Computed values

When the band of the N-H stretch of weakly hydrogen-bonded NH bonded to Hf and Si (one mode per cell) at the reacting site after the step N-Hf(NH2)(NEtMe)2* + NH3 → N-Hf(NH2)2(NEtMe)* + HNEtMe (earlier: Hf(NEtMe)4 binds at N-H and loses NEtMe as HNEtMe, then NH3 replaces the grafted group's NEtMe with NH2, releasing HNEtMe) on β-phase Si3N4 (0001) surface with areal densities of 6.0 NH2/nm² and 6.0 NH/nm² (supercell cross-section 1.5 nm²) is calculated with rev-vdW-DF2 (remark: not checked against measurements; the product may have lower forms), the IR intensity per cell with the field normal to the surface is 2.8 km/mol.
We ran RPBE//rev-vdW-DF2 on the reaction AlH3(N(CH3)3)* → AlH3* + N(CH3)3* on Ru(0001) precovered with 9.8 O per nm² (cell cross-section 1.02 nm^2) (remark: it may split as it lands; the barrier may be too high, as the path starts above the reactants' lowest state) and found that its barrier height from the adsorbed reactant to the transition state is 1.63 eV.
When an O atom (neighbours Ga at 1.82 Å (which has 4 O), Ga at 1.86 Å (4 O), Ga at 2.03 Å (4 O); 2.49 Å from the defect) at an O vacancy holding two H (charge 0; as two H on metals; the missing O was bonded to 1 In, 2 Ga and 1 Zn; nearest metals Ga at 2.0 Å, Ga at 2.2 Å, In at 2.3 Å, Zn at 2.8 Å and Ga at 3.4 Å) in a-In–Ga–Zn–O with cation ratio In:Ga:Zn = 2:3:1 is calculated with LAK on r²SCAN geometries (remark: such values missed their lab check; a learned potential made the glass; the sign means little, as η is near 1), the ¹⁷O quadrupolar coupling constant C_Q is 5.32 MHz and the η (EFG) is 0.92.
When (Si, Ce):ZrO2, antipolar orthorhombic Pbca, Si/(all cations) = 6.25%, Ce/(all cations) = 6.25% (relaxed lattice parameters and positions (zero stress), one Zr28Si2Ce2O64 SQS, no configurational averaging) is calculated with r²SCAN+rVV10, the V per cation is 33.93 Å3.
We ran G0W0@ωB97X-D3(BJ)//ωB97X-D3(BJ) on gaseous SeMe(SH) (name: methyl(sulfanyl)selenium) and found that its ionisation energy of occupied level 1, counted from the highest, degenerate levels grouped is 8.9 eV, its ionisation energy of occupied level 2, counted from the highest, degenerate levels grouped is 9.7 eV, its ionisation energy of occupied level 3, counted from the highest, degenerate levels grouped is 11.6 eV, its ionisation energy of occupied level 4, counted from the highest, degenerate levels grouped is 12.7 eV, its ionisation energy of occupied level 5, counted from the highest, degenerate levels grouped is 14.2 eV and its ionisation energy of occupied level 6, counted from the highest, degenerate levels grouped is 15.2 eV.
We ran RPBE//rev-vdW-DF2 on Zn(Me-amd)(C2H5)(ads) → Zn(Me-amd)(ads) + C2H5(ads) on Co(0001) (Me-amd: N,N'-dimethylacetamidinate) (remark: an earlier saddle may be higher; a reactant or product has no intact minimum) and found that its E_TS − E(gas-phase reactant) is 1.54 eV.
When a surface Zr atom (bonded to 6 O, and to O of the adsorbate; 1.3 Å below the adsorbate-free surface's top heavy atom) beside intact adsorbed H2O2 on clean monoclinic ZrO2(-111) surface (adsorption density 0.75 nm⁻²) is calculated with HSE06 ΔSCF on r²SCAN+rVV10 geometries (remark: its lab check passed, but had no case like this; at best metastable, as a reacted form is lower; less sure for a transition metal in a compound), the Zr 3d5/2 binding energy shift relative to the substrate peak is 0.04 eV.
We ran transition-state theory on PBEsol on an isolated Al adatom on H-terminated 4H-SiC(0001) (one H per topmost Si) (remark: the same calculation in r2SCAN+rVV10 missed its lab check on barriers; the prefactor is assumed, and may be tenfold off; only a scale, as the barrier is under 3 kT) and found that its site-to-site jump frequency per path along the easiest direction at 25 °C is 4.6e+11 s⁻¹, its site-to-site jump frequency per path along the easiest direction at 100 °C is 9.7e+11 s⁻¹, its site-to-site jump frequency per path along the easiest direction at 250 °C is 2.5e+12 s⁻¹ and its site-to-site jump frequency per path along the easiest direction at 400 °C is 4.4e+12 s⁻¹.
When an unsupported ultrathin film of rutile-phase SnO2 (P42/mnm) consisting of 10 cation planes parallel to (001) (double-sided HF adsorption, 1 per side per 23 Å² cell) is calculated with r²SCAN+rVV10 (remark: not checked against measurements; sensitive to the arrangement of H), the average Bader charge per cation in cation layer 1 from the higher-E_vac surface is 2.56 e, the average Bader charge per cation in cation layer 2 from the higher-E_vac surface is 2.60 e, the average Bader charge per cation in cation layer 3 from the higher-E_vac surface is 2.60 e, the average Bader charge per cation in cation layer 4 from the higher-E_vac surface is 2.60 e, the average Bader charge per cation in cation layer 5 from the higher-E_vac surface is 2.60 e and the average Bader charge per cation in cation layer 6 from the higher-E_vac surface is 2.60 e.
We ran RPBE//rev-vdW-DF2 on the surface reaction HfCl(ads) → Hf(ads) + Cl(ads) on Hf/N-terminated HfN(100) and found that its barrier height from the adsorbed reactant to the transition state is 0.80 eV.
When a Si-for-Hf substitution neighboring a Si-for-Hf substitution in monoclinic HfO2 (spin magnetic moments of 0 and 1 μB in charge states -2 and -3, respectively, metastable in charge state -2) is calculated with HISS (remark: a lower electronic state was found; one charge is never the lowest (negative U); the pair isn't bound at some charges; such values missed their lab check), the Franck–Condon energy E_FC in final charge state -2, from the ground-state geometry of initial charge state -3 is 2.56 eV.
We ran PBEsol ΔSCF on HSE06 geometries on an added Al atom (bonded to 4 O at 1.74 to 1.84 Å; 6.5 Å into the amorphous InGaZnO4 from the other interface) at Al on Ga's site with added H (charge +1; 6.3 Å into the amorphous InGaZnO4 from the interface) in a stack of a-SiO2/a-InGaZnO4 stack (model 2) (remark: atoms' shifts narrowly missed their lab check; one small model of the interface; includes a wider rearrangement of the stack) and found that its Al 2p core level to amorphous InGaZnO4 VBM energy separation (calibrated to one measured peak) is 72.35 eV.
We ran DFT (r2SCAN) on F_O in a-InGaZnO4 (cooling rate 270 K/ps) (mean of the values at the individual sites) (remark: a learned potential made the glass; not checked against measurements; the sites that gave a value needn't be typical) and found that its Fermi level, counted upwards from the conduction band minimum, at which the ion takes two electrons and parts into a neutral O vacancy and a distant ion (charge +1) is 0.70 eV.
We ran binary-encounter-Bethe (BEB) theory on G0W0 levels//ωB97X-D3(BJ) on gaseous SnH2Cl2 (name: dichlorodihydridotin) (remark: not checked against measurements) and found that its total electron ionization cross section at 12 eV is 0.0584 Å², its total electron ionization cross section at 15 eV is 1.69 Å², its total electron ionization cross section at 20 eV is 4.71 Å², its total electron ionization cross section at 30 eV is 8.55 Å², its total electron ionization cross section at 50 eV is 11.2 Å² and its total electron ionization cross section at 70 eV is 11.4 Å².
We ran B2GP-PLYP-D3(BJ)//ωB97X-D3(BJ) on the gas-phase dissociation TeH(NEt2) → Te(NEt2) + H (remark: not checked against measurements) and found that its bond dissociation energy at 0 K is 2.37 eV.
We ran rev-vdW-DF2 on an ordered monolayer of the carboxylic acid C13H26O2 (R-COOH → RCOO* + ½ H2, R = dodecyl) on pristine Ti(0001) (5.39 molecules/nm², 2 per cell) (remark: not checked against measurements; r2SCAN+rVV10's magnetism here may be an artefact) and found that its work function of the bare surface is 4.56 eV.
When perovskite SrTiO3 with 2 Na for Sr and 1 O vacancy in 8 formula units (lowest arrangement found, stress-free, space group P1, pseudocubic axes a ≤ b ≤ c, single domain at 0 K and fixed strain) is calculated with DFT-PBEsol (remark: the same calculation in r2SCAN+rVV10 missed its lab check; a very soft mode makes the permittivity uncertain along one axis; the cell is polar, so this may be a frozen ferroelectric's response; its symmetry isn't settled; omits the quantum motion that keeps real SrTiO3 non-polar), the smallest principal value of the zero-frequency dielectric tensor is 92.2, the intermediate principal static dielectric constant is 145 and the largest principal zero-frequency dielectric constant is 530.
We ran RPBE//r²SCAN+rVV10 on the etch reaction CrF3(s) + 2 Hacac(g) → CrF(acac)2(g) + 2 HF(g) of crystalline CrF3 [R-3c] (remark: only r2SCAN+rVV10 has a lab check's verdict) and found that its energy of the overall reaction per atom removed is 0.89 eV.
When the first intermediate on the neutral-water route for aqueous cleavage of the Si–O bond of Si(OSiH3)F2–OSiH3 (cluster model of SiO2) (6 further explicit waters, in pure water, associative path; at this point: adduct) is calculated with B3LYP-D4/C-PCM, the Si(central)–O(leaving) bond length is 1.651 Å.
When the band of the symmetric Si-C stretch of CH3 bonded to Si (mixed with the symmetric Si-O stretch of O bonded to two Si; the higher in wavenumber of 2 such; one mode per cell) at the reacting site after the step O-H* + SiMe3(NMe2) → O-SiMe3* + HNMe2 on Si0.5Ge0.5(100) in which the dimer Si carries OH and the dimer Ge carries H, alternating sides along the row (supercell cross-section 1.2 nm²) is calculated with DFT-PBEsol (remark: not checked against measurements; one random arrangement of the alloy; the product may have lower forms; rough, from few k-points), the in-plane IR intensity per cell (x + y) is 27 km/mol.
When a Zn atom (with a share of the trapped electrons; neighbours O at 1.93, 2.07 and 2.08 Å; nearest metal Zn at 2.59 Å; 1.62 Å from the defect) at an O vacancy (charge 0; the missing O was bonded to 4 Zn; nearest metals Zn at 1.6 Å, Zn at 1.7 Å, Zn at 1.8 Å, Zn at 1.8 Å and Ga at 3.5 Å) in a-In–Ga–Zn–O with cation ratio In:Ga:Zn = 1:1:4 is calculated with r²SCAN ΔSCF (remark: not checked against measurements; a learned potential made the glass), the core-electron binding energy shift ΔCEBE of Zn 2p from the Zn mean in the defect-free film is 0.53 eV.
We ran r²SCAN+rVV10 on the reaction Si-C + H2 → Si-H + H-C of one molecule with one Si-C bond in Si46N32C26H28 model of a-SiCN:H at 21 at% H (scissile bond 2.03 Å, one site picked for a low-lying TS, Si reaction center bound to 2 N and 2 C, departing C bound to 4 Si at 112°, 121° and 131° from the scissile bond) (remark: this method missed its lab check on reaction energies; the glass is a bond-switching model; this glass's gap and easiest reactions may be those of defects) and found that its energy of reaction from the separated gas molecule and glass, negative when energetically favored is -0.40 eV.
We ran DFT-PBEsol on Ti randomly substituted for Ir in Ir [No. 225] (5.8 defects per 100 lattice sites) and found that its smallest nearest-neighbour separation between titanium atoms is 2.83 Å, its closest Ti···Ir contact is 2.60 Å and its smallest nearest-neighbour separation between iridium atoms is 2.64 Å.
When the ligand transfer Cl* + Ga(CH3)3 → CH3* + GaCl(CH3)2, which hands CH3 to a top Cu atom (originally bonded to 3 Cl) on CuCl(110) (1.60 nm² cell) is calculated with r²SCAN+rVV10 (remark: not checked against measurements; the whole slab distorted, so it may not be the real surface), the adsorption energy of the reactant in the initial state, negative when bound is -0.62 eV and the energy of the separated products relative to the separated reactants, in the most stable surface configuration found is 0.09 eV.
When a Zn-for-Al substitution in AlN (charge +1, spin 1, about Cs symmetry, nucleus: Al with 4 N at 1.88 to 1.89 Å, 3.74 Å from the atom with the most spin, mean of 2 alike) is calculated with r²SCAN on HSE06 geometries, the e²qQ/h of ²⁷Al is -1.88 MHz and the local spin population from Voronoi analysis is 0.004 electrons.
We ran r²SCAN+rVV10//rev-vdW-DF2 on the reaction CH4* → CH3* + H* on Ru/Si-terminated CsCl-type RuSi(110) precovered with 8.2 CH3 per nm² (0.97 nm² cell) (remark: the same calculation in rev-vdW-DF2 missed its lab check on clean surfaces' barriers; the surface itself rearranges; the barrier may be too high, as the path starts above the reactants' lowest state; the layer rearranges into a higher form than its reference, and a lower one may exist) and found that its barrier height from the adsorbed reactant to the transition state is 1.90 eV.
When the reaction WCl6(gas) + 3/2 N2H4(gas) ⟶ W(solid) + 3/2 N2(gas) + 6 HCl(gas) is calculated with rev-vdW-DF2 (remark: this method missed its lab check, putting depositions too far uphill), the ΔE_rxn (electronic) is 0.96 eV, the Gibbs free energy change at 200 °C for gaseous reactants and products each at 1 bar is -3.12 eV, the Gibbs free energy change at 300 °C for gaseous reactants and products each at 1 bar is -3.82 eV and the Gibbs free energy change at 400 °C for gaseous reactants and products each at 1 bar is -4.52 eV.
When the reaction GeH2(g) + Cl* → GeH2Cl* (insertion in a surface bond) at a surface Sn atom next to Ge on chlorine-covered germanium (001) 2×1 surface (periodic surface cell, 2.56 nm²) is calculated with ωB97M-V//r²SCAN+rVV10 with a CCSD(T) cluster correction (remark: not checked against measurements), the ΔE_ads before reaction (negative if bound) is -1.23 eV and the reaction energy with the separated reactants as the zero of energy, to the product is -2.22 eV.
We ran LAK on r²SCAN geometries on a Zn atom (bonded to 4 O; 2.42 Å from the defect) at interstitial H (charge -1; as a hydroxyl; nearest metals Zn at 2.4 Å, Zn at 2.4 Å, Zn at 2.5 Å, Ga at 2.6 Å and Zn at 2.8 Å) in amorphous Ga-Zn mixed oxide with a molar Ga-to-Zn ratio of 1:5 (remark: such values missed their lab check; a learned potential made the glass; metals trap two of the electrons, and in HSE06 such forms are almost never as stable as charge +1) and found that its C_Q(⁶⁷Zn) is 19.4 MHz.
We ran HSE06 on r²SCAN geometries on an O atom (bonded to 1 Ga and 2 Zn; to 1 Ga and 3 Zn without the defect; 3.63 Å from the defect) at interstitial H (charge -1; as a hydroxyl; nearest metals Zn at 2.5 Å, Ga at 2.5 Å, Zn at 2.5 Å, Ga at 2.6 Å and Ga at 3.0 Å) in amorphous Ga-Zn mixed oxide with a molar Ga-to-Zn ratio of 1:1 (remark: such values missed their lab check; a learned potential made the glass; metals trap two of the electrons; includes a lasting rearrangement of the glass; the sign means little, as η is near 1) and found that its ¹⁷O quadrupolar coupling constant C_Q is 3.31 MHz.
We ran G0W0@ωB97X-D3(BJ)//ωB97X-D3(BJ) on gaseous Al(OiPr)2 (name: diisopropoxoaluminium) (remark: not checked against measurements) and found that its ionisation energy of occupied level 13, counted from the highest, degenerate levels grouped is 16.8 eV, its ionisation energy of occupied level 14, counted from the highest, degenerate levels grouped is 19.3 eV, its ionisation energy of occupied level 15, counted from the highest, degenerate levels grouped is 19.5 eV, its ionisation energy of occupied level 16, counted from the highest, degenerate levels grouped is 22.4 eV, its ionisation energy of occupied level 17, counted from the highest, degenerate levels grouped is 24.4 eV and its ionisation energy of occupied level 18, counted from the highest, degenerate levels grouped is 30.2 eV.
We ran harmonic transition-state theory on optB88-vdW//rev-vdW-DF2 on the reaction Rh(EtCp)(cod)* → Rh(EtCp)* + cod* on Rh(111) precovered with 10.2 H per nm² (1.57 nm² cell, cod: 1,5-cyclooctadiene) (remark: the same calculation in rev-vdW-DF2 missed its lab check on clean surfaces' barriers; any barrier to entering the layer is left out; DFT didn't follow the whole path; may be too fast, as any rise to the separated fragments isn't counted) and found that its common logarithm of the reaction probability per surface collision from the gas phase at 300 °C, layer blocking not included is -2.9.